{"formula": "Pb2ZrTiO6", "sg": "P4mm", "xc": "MACE-MPA-0 (machine-learned potential)", "energy relative to the P4/mmm phase [meV per atom]": -52.63}
{"formula": "AgBiO3", "sg": "#148", "case": "(0001) plane strained biaxially by -0.8%", "xc": "RPBE", "remark": "doubtful", "N(E) within ~0.2 eV of E_F [states/eV per atom]": 0.212}